DD-PBE0 on HSE06 geometries run on wurtzite GaN (P63mc), interstitial H, charge 0, spin 1/2, about C3v symmetry, nucleus: Ga with 4 N at 1.95 to 1.98 Å and 1 H at 2.05 Å, 2.05 Å from the atom with the most spin, mean of 3 alike (remark: this charge is never the stable one; the isotropic part lacks core polarization) finished: isotropic hyperfine parameter a(⁶⁹Ga) = -73.9 MHz, anisotropic part (A∥ − a_iso)/2 of the ⁶⁹Ga hyperfine interaction = 3.73 MHz